Computed values

crystal & symmetry & experiment & functional & result \\
\hline
RaAuBi & P-6m2 & - & r2SCAN meta-GGA & D$_{calc}$ 9.95 g/cm^3; E$_{hull}$ (compound itself excluded from the hull) 17 meV/atom; E$_{coh}$ per atom 3.23 eV atom⁻¹; electronic density of states at the Fermi level N(E$_{F}$) 0.05 per eV per atom \\
TiNbMoB6 & Cm & - & r2SCAN meta-GGA & D$_{calc}$ 6.32 g/cm^3; E$_{hull}$ (compound itself excluded from the hull) 54 meV/atom; E$_{coh}$ per atom 6.70 eV atom⁻¹; electronic density of states at the Fermi level N(E$_{F}$) 0.34 per eV per atom \\
theta-TaN & - & TaN (hexagonal, P-62m): cohesive energy = 7.8 eV per atom (atomization enthalpy at 298 K, thermochemical cycle); TaN (ε, hexagonal, P-62m): density = 14.3 g/cm³ & r2SCAN meta-GGA & D$_{calc}$ 15.03 g/cm^3; E$_{hull}$ (compound itself excluded from the hull) 22 meV/atom; E$_{coh}$ per atom 7.71 eV atom⁻¹; electronic density of states at the Fermi level N(E$_{F}$) 0.03 per eV per atom \\
Cs$_{2}$Ag$_{2}$SnS$_{4}$ & Pccm & Cs2Ag2SnS4 (orthorhombic): density = 4.796 g/cm³ (calculated from X-ray cell) & r2SCAN meta-GGA & D$_{calc}$ 4.44 g/cm^3; E$_{hull}$ (compound itself excluded from the hull) 8 meV/atom; E$_{coh}$ per atom 3.26 eV atom⁻¹ \\
Ca2AuN & Cmcm & - & DFT (PBE) & D$_{calc}$ 6.01 g/cm^3; E$_{hull}$ (compound itself excluded from the hull) -41 meV/atom; E$_{coh}$ per atom 3.83 eV atom⁻¹; electronic density of states at the Fermi level N(E$_{F}$) 0.09 per eV per atom \\
Ti$_{2}$Bi & I4/mmm & - & r2SCAN+rVV10 & D$_{calc}$ 8.30 g/cm^3 \\
Cs$_{2}$S$_{2}$ & Immm & density = 3.83 g/cm³ & r2SCAN meta-GGA & D$_{calc}$ 3.18 g/cm^3; E$_{hull}$ (compound itself excluded from the hull) -53 meV/atom; E$_{coh}$ per atom 2.95 eV atom⁻¹ \\
PrRu2P2 & I4/mmm & - & r2SCAN meta-GGA & D$_{calc}$ 7.81 g/cm^3; E$_{hull}$ (compound itself excluded from the hull) -62 meV/atom; electronic density of states at the Fermi level N(E$_{F}$) 0.39 per eV per atom \\
ScOF & Fddd & - & r2SCAN meta-GGA & D$_{calc}$ 3.81 g/cm^3; E$_{hull}$ (compound itself excluded from the hull) 35 meV/atom; E$_{coh}$ per atom 6.62 eV atom⁻¹ \\
NiSbAs & Pbca & - & r2SCAN meta-GGA & D$_{calc}$ 7.69 g/cm^3; E$_{hull}$ (compound itself excluded from the hull) 10 meV/atom; E$_{coh}$ per atom 3.58 eV atom⁻¹; electronic density of states at the Fermi level N(E$_{F}$) 0.21 per eV per atom \\
Zr$_{2}$Ir$_{6}$B & Fm$\bar{3}$m & - & r2SCAN meta-GGA & D$_{calc}$ 17.01 g/cm^3; E$_{hull}$ (compound itself excluded from the hull) -131 meV/atom; E$_{coh}$ per atom 7.59 eV atom⁻¹; electronic density of states at the Fermi level N(E$_{F}$) 0.36 per eV per atom \\
LiLuO2 & I41/amd & - & r2SCAN meta-GGA & D$_{calc}$ 7.50 g/cm^3; E$_{hull}$ (compound itself excluded from the hull) 7 meV/atom; E$_{coh}$ per atom 6.07 eV atom⁻¹ \\
UWO$_{6}$ & P$\bar{1}$ & - & r2SCAN+rVV10 & D$_{calc}$ 7.46 g/cm^3; E$_{hull}$ (compound itself excluded from the hull) 39 meV/atom; E$_{coh}$ per atom 6.68 eV atom⁻¹ \\
Th2N2ICl & P4mm & - & r2SCAN meta-GGA & D$_{calc}$ 7.77 g/cm^3; E$_{hull}$ (compound itself excluded from the hull) 26 meV/atom; E$_{coh}$ per atom 6.22 eV atom⁻¹ \\
PbThSe$_{3}$ & Pnma & - & r2SCAN+rVV10 & D$_{calc}$ 8.03 g/cm^3; E$_{hull}$ (compound itself excluded from the hull) 53 meV/atom; E$_{coh}$ per atom 4.95 eV atom⁻¹ \\
CuIn & C2/m & - & r2SCAN meta-GGA & D$_{calc}$ 8.57 g/cm^3; E$_{hull}$ (compound itself excluded from the hull) 22 meV/atom; E$_{coh}$ per atom 3.18 eV atom⁻¹; electronic density of states at the Fermi level N(E$_{F}$) 0.24 per eV per atom \\